- Ru3Rh3Ge8 (space group I-4): r²SCAN rms Fermi velocity 2.18 10⁵ m/s
- monoclinic Th3Al2C4 (space group P2/m): r²SCAN rms Fermi velocity 4.44 10⁵ m/s
- tetragonal Ba5Sn3 (space group I4/mcm): r²SCAN rms Fermi velocity 2.33 10⁵ m/s, ωp,mid/ωp,min 1.7
- CaRh2B2 (space group Fddd): r²SCAN rms Fermi velocity 4.39 10⁵ m/s
- Ti2Ni3Pd3 (space group P63/mmc): r²SCAN rms Fermi velocity 2.78 10⁵ m/s
- Ca3HgGe (space group P4/nmm): r²SCAN rms Fermi velocity 5.05 10⁵ m/s, ωp,mid/ωp,min 1.7
- orthorhombic ZrVP (space group Pnma): r²SCAN rms Fermi velocity 3.14 10⁵ m/s
- Ba6AuInN2 (space group P-6m2): r²SCAN rms Fermi velocity 3.00 10⁵ m/s
- MoRuP (space group Pnma): r²SCAN rms Fermi velocity 2.48 10⁵ m/s
- rhombohedral TlMo6S8 (space group R-3): r²SCAN rms Fermi velocity 1.50 10⁵ m/s, largest plasma frequency divided by the smallest 1.03
- rhombohedral BaPaP2 (space group R-3m): r²SCAN rms Fermi velocity 2.13 10⁵ m/s
- rhombohedral Hf4H3 (space group R-3m): r²SCAN rms Fermi velocity 4.19 10⁵ m/s, ωp,mid/ωp,min 5.9